SrAu8Bi3 (R3m)
functional: DFT (r2SCAN)
density of states at the Fermi energy including spin-orbit interaction: 0.31 per eV per atom

KLa4Te5 (Immm)
functional: r²SCAN+rVV10
density of states at the Fermi energy including spin-orbit interaction: 0.45 per eV per atom

HfPt5Ge (P4/mmm)
functional: DFT (r2SCAN)
density of states at the Fermi energy including spin-orbit interaction: 0.11 per eV per atom

Na6Au2O (Fm-3m)
functional: DFT (r2SCAN)
density of states at the Fermi energy including spin-orbit interaction: 0.29 per eV per atom